Computed values

When Cs2Hf4O9 (space group P21/m, monoclinic) is calculated with r2SCANh, the V/N is 17.9 A^3/atom.